DFT results

| Crystal | Space group | Theory | Density of states within about 0.2 eV of the Fermi energy [states/eV per atom] | Drude plasma energy ħω_p averaged over directions [eV] | Intraband plasma energy for polarisation parallel to the basal plane [eV] | Unscreened plasma frequency along c [eV] | Direction-averaged ρλ [10⁻¹⁶ Ω m²] | ab-plane ρ × λ [10⁻¹⁶ Ω m²] |
|---|---|---|---|---|---|---|---|---|
| tetragonal copper(II) phosphide | P-4m2 | PBEsol | 0.387 | 7.076 | 7.894 | 5.057 | 8.250 | 6.776 |